| compound | symmetry | case | functional | remark | surface energy [J/m²] |
|---|---|---|---|---|---|
| Fe4AlGe | P3m1 | (10-13) surface | r²SCAN | - | 1.65 |
| ordered CdTe₀.₂₅S₀.₇₅(112̄3) surface | No. 160 | - | r2SCAN+rVV10 | - | 0.56 |
| Ba₃F₁₀Zr(1 1 0) surface | No. 63 | - | r²SCAN | - | 0.51 |
| LiGdMo2O8 | I-4 | (114) surface | r2SCAN+U | perhaps lowered by a distortion | 0.61 |
| ordered Hg₀.₂Cd₀.₈Te(112̄0) surface | No. 160 | - | r²SCAN | - | 0.25 |
| TiVGaN | P-3m1 | (10-11) surface | r²SCAN | - | 1.95 |
| Gd2Ni2In | Cmmm | (061) surface | r²SCAN | - | 1.22 |
| CuIn₂Se₄(1 2 1) surface | No. 82 | - | r2SCAN+rVV10 | - | 0.51 |
| Tb | P63/mmc | (21-30) surface | r2SCAN+rVV10 | - | 1.24 |
| Ag₃Cl₇Pb₂(5 1 1) surface | No. 36 | - | r2SCAN+rVV10 | - | 0.34 |
| La3In4Ge | I4/mcm | (301) surface | r2SCAN+rVV10 | - | 1.08 |
| zircon-type terbium vanadate(3 1 0) surface | - | - | r²SCAN | - | 0.82 |